DD-PBE0 on HSE06 geometries gives Ag incorporated on the Ti sublattice (Ag_Ti) in antiferrodistortive SrTiO3 (charge 0, spin 1/2, about C1 symmetry, nucleus: Ag with 6 O at 1.97 to 2.11 Å, part of the defect and with the most spin) (remark: this charge is never the stable one; some of the distortion may be the host's own) a net unpaired spin inside the atomic Voronoi polyhedron of 0.362 electrons. optB88-vdW//rev-vdW-DF2 gives the reaction ZrCl2* → ZrCl* + Cl* on Al-terminated D023-ZrAl3(110) (remark: the same calculation in rev-vdW-DF2 missed its lab check) an intrinsic activation energy of the surface step, from the adsorbed reactant of 0.69 eV. PBEsol on rescaled r2SCAN geometries predicts that the fluorine-oxygen complex with each atom occupying its own nickel vacancy in an off-centre position in cubic NiAl (Pm-3m, cubic) (CsCl type structure, 108-site supercell, 4.70 Å apart, on lattice sites 2.86 Å apart, sharing no host neighbours, F beside 2 Al, O beside 4 Al and 1 Ni) (remark: not checked against measurements; may include binding to the vacancies beside the guests; the interaction reaches far, so further shells and periodic images may matter) has a binding energy (positive for attraction) of -0.345 eV. r2SCAN meta-GGA predicts that 4H-SiC (P63mc) with Pb on 2.78% of the C sites (1.3×10²¹ cm⁻³) (periodic array of neutral dopants, site beside 4 Si (hexagonal), at the undoped r2SCAN lattice, site symmetry 3m, no spin-orbit coupling) (remark: not checked against measurements; another form is close in energy, and other methods may prefer it) has a conduction band velocity renormalization v/v_undoped at the nominal Fermi level for one electron per dopant (corrected for Brillouin-zone folding) of 0.98, a spectral weight of the unfolded conduction band at the level corresponding to one electron per dopant of 75 %, a Pb contribution to the conduction band at the energy reached by filling it with one electron per dopant of 4.9 % and a replaced-atom character of the undoped conduction band at the energy corresponding to a filling of one electron per dopant of 0.7 %.